Simulation summary

## 3C-SiC (F-43m), Au on C's site, charge +3, no free-carrier scattering
PBEsol (partly with r2SCAN force constants) + T-matrix and Boltzmann transport results
remark: the same calculation in r2SCAN missed its lab check on dopants that give free carriers; the defect's scattering is probably a little low; from a small supercell, whose images affect the defect strongly
lattice thermal conductivity at 300 K (1e17 defects/cm³): 480 W/(m K)
lattice thermal conductivity at 300 K (1e18 defects/cm³): 462 W/(m K)
lattice thermal conductivity at 300 K (1e19 defects/cm³): 366 W/(m K)
lattice thermal conductivity at 300 K (1e20 defects/cm³): 151 W/(m K)